DFT results

At the r²SCAN+rVV10 level, the (0001) surface of BiIr2O6 [P-31m] shows a vacuum work function of 4.4 eV.
At the r2SCAN level, a SrIrP(201) slab [P213] shows a vacuum work function of 3.5 eV.
According to r2SCAN, an Y2TlPb3(111) slab [Cmmm] has a vacuum work function of 3.7 eV.
According to r²SCAN+rVV10, the (102) surface of In6Te7 [P21/m] has a vacuum work function of 5.0 eV.